| Formula | System | Functional | Remark | Segregation energy E_seg with respect to the middle of the film (negative values favor segregation) [eV per Si] |
|---|---|---|---|---|
| a free-standing (110) film of 6 cation layers cut from rutile (P42/mnm) GeO2 | 2×1 cell, bare, doped with 1 Si for Ge per 36 Å² cell, dopants in the outermost cation layer | PBEsol on r2SCAN+rVV10 geometries | the same calculation in r2SCAN+rVV10 missed its lab check | 0.208 |
| Pca2_1 Hf0.5Zr0.5O2 (111) slab in vacuum (6 cation layers) | polar axis c, Hf and Zr in alternate planes, 1×2 cell, with 2 × (OH⁻ added on the positive face and H⁺ added on the negative face), doped with 1 Si for Hf per 91 Å² cell, dopants in the outermost cation layer at the polarization's negative face | r2SCAN+rVV10 | this method missed its lab check | -1.662 |
| isolated slab with 6 metal-atom layers built from bulk P42/nmc ZrO2 in the (101) orientation | indexed on a 3.6 × 3.6 × 5.2 Å cell, 1×2 cell, bare, doped with 1 Si for Zr per 91 Å² cell, dopants in the outermost cation layer | LDA on r2SCAN+rVV10 geometries | the same calculation in r2SCAN+rVV10 missed its lab check | -0.104 |